Simulation summary

Ga₂ZrBr₆ (P2₁/c) by r2SCAN with spin–orbit coupling → valence spin splitting 0.00 meV, valence spin splitting coefficient α 0.00 eV Å, conduction spin splitting 0.00 meV, conduction spin splitting coefficient α 0.00 eV Å
CoNi6Rh (P4/mmm) by DFT-r2SCAN → mean Bader basin volume (Co) 10.4 Å³, mean Bader basin volume (Ni) 10.6 Å³, mean Bader basin volume (Rh) 14.4 Å³
Li₂Pb₃Br₈ (C2/m) by r2SCAN+rVV10 → formation energy -1.21 eV/atom
LaNi₂Pt (R-3m) by DFT-r2SCAN → mean Bader charge (La) 1.39 e, mean Bader charge (Ni) -0.23 e, mean Bader charge (Pt) -0.94 e
Rb₂Pu₂O₇ (Imma) by DFT-r2SCAN → formation energy -2.59 eV/atom
CsCuMnBr6 (P1) by r2SCAN+U+rVV10 → magnetic moment 0.33 μB/atom
Ag₂HgSF₂ (Cmcm) by DFT-r2SCAN → calculated least direct gap with spin-orbit coupling 1.58 eV
Ti5Ir6Zn (Immm) by DFT-r2SCAN → wavelength (dip in reflectance) 470 nm, reflectance (dip in reflectance) 54 %